{"compound": "(11-20)-oriented trigonal ZnCdSe2 surface", "space_group": "P3m1", "system": "d_slab = 8.3 Å", "method": "HSE06@PBE", "electron affinity [eV]": 3.8}
{"compound": "rhombohedral CrTiC2", "space_group": "R-3m", "method": "MACE-MPA-0 (machine-learned potential)", "volume [Å³ per atom]": 9}
{"compound": "(110)-oriented cubic MgNi surface", "space_group": "Pm-3m", "system": "d_slab = 8.5 Å", "method": "DFT (PBEsol)", "work function [eV]": 3.9}
{"compound": "monoclinic PdPtTe2S2", "space_group": "Pm", "system": "neutral sulfur monovacancy (V_S) (next to 2 Pd and 1 Pt), 24 atoms/cell", "method": "PBE+D3(BJ)", "mean outward shift of the defect site's first shell of neighbours [Å]": 0.047, "largest shift of a host atom [Å]": 0.230}